First-principles data

| compound | space group | system | method | remark | result |
|---|---|---|---|---|---|
| ScCrC2 | P63/mmc | neutral Cr vacancy, Cr-rich | r²SCAN | - | formation energy of the unrelaxed defect 2.29 eV; net moment change 0.2 μ_B |
| Mn(H2PO4)2·2H2O | P21/c | (100) surface, ending in half a plane of O over H | r2SCAN+U+rVV10 | - | mean in-plane tensile surface stress 0.8 N/m |
| (10-10) SnZnBa surface | #194 | terminated by Zn (out of ZnSn) over Sn (out of ZnSn) and 2 Ba | r²SCAN | - | outward relaxation of surface Zn atoms relative to the slab center -0.40 Å |
| MoBa3O6 | #12 | Va_O defect | DD-RSH-CAM | further charges may be stable; The perfect crystal gains by a distortion that a defect or a carrier set off in another calculation, so it is probably unstable at 0 K, and these numbers are for the undistorted form | double donor level (+2/+1) above Ev 3.51 eV; double donor level (+2/+1) below Ec 0.94 eV |